Calculated properties

## In2SbSe (P4/mmm)
GGA-PBEsol results
bulk modulus: 59 GPa

## Sr2NiCu (R3m), (11-20) surface plane, 6.2 Å thick
r2SCAN+rVV10 results
surface energy: 0.82 J/m2

## beta-NiB4O7, Ge atom occupying a B lattice site (site 2 of 2), dopant: Ge, 12.5%
HSE results
calculated gap between filled and empty levels: 0.701 eV
net spin moment of the cell: 3 μB
largest spin moment on one atom: 1.771 μB

## SrPt2B (P3212), N atom occupying a B lattice site, substitution level 1/9
r²SCAN results
lattice constant a: 5.634 Å
lattice constant c: 7.579 Å
mean distance from the doped site to its 4 nearest neighbours: 2.140 Å
change in volume per atom: -0.269 %

## Hf3PdNiSi3 (Amm2), neutral Pd antisite on the Hf site (next to 6 Hf, 4 Pd and 5 Si), 48-atom supercell
r2SCAN+SOC results
density of states within about 0.4 eV of the Fermi level: 0.411 states/eV per atom

## MgCuAs, (11-20) film, about 8 Å thick (on the ordered crystal's own axes), with Hg for the outermost Mg
HSEsol+SOC results
electron affinity: 4.39 eV

## Nb6Mo5Ru (Immm), (001) surface plane, 6.8 Å thick
r²SCAN results
density of states within about 0.2 eV of the Fermi level: 1.152 states/eV per atom

## Sr3MgIn (Cmcm), (010) surface plane, 11.0 Å thick
SevenNet-l3i5 (machine-learned potential) results
surface energy: 0.06 J/m2

## Pd5AuAl6 (P2/m), (001) surface plane, 19.5 Å thick
r²SCAN results
calculated band gap: 0.00 eV

## W3Mo2S10 (Cm)
rVV10 results
bulk modulus: 59 GPa

## Nb3V4Sn2 (P-3m1), (11-20) surface, 4.5 Å film
DFT-LDA results
work function: 4.08 eV

## ScPd5S (P4/mmm), neutral Sc antisite on the Pd site (12-fold site), 28-atom supercell
OFR2 results
density of states within about 0.4 eV of the Fermi level: 0.458 states/eV per atom

## ordered Mg0.75Cd0.125Zn0.125O (C2/m)
r2SCAN+D4 results
calculated widest gap near the Fermi level: 3.515 eV
calculated gap between filled and empty levels: 3.515 eV

## Ba2RuN2 (I4/mmm)
rev-vdW-DF2 results
calculated gap between filled and empty levels: 0.000 eV

## Ba8Mg (I4/mmm), neutral Ba vacancy (next to 13 Ba and 1 Mg), 27-atom host supercell, Mg-rich regime
r²SCAN results
formation energy: 0.91 eV

## MnCo4In (F-43m), neutral In vacancy, 24-atom supercell
rMS-RPBEl results
remark: doubtful
net spin moment of the cell: 42.86 μB